r2SCAN+rVV10 run on Na3Mn2Se4 (space group C2/c) finished: formation energy from the elements = -1.08 eV per atom